Computed values

| Crystal | Symmetry | System | Theory | Result |
|---|---|---|---|---|
| NaBaHgSb | No. 216 | neutral vacancy on the Hg sublattice (V_Hg), periodic cell with 32 atoms | DD-PBE0 | calculated max. energy gap near EF 1.032 eV; calculated gap between the highest occupied and lowest unoccupied levels 1.032 eV |
| Mg6STe4Se | No. 5 | - | HSE | calculated band-gap energy 1.4 eV |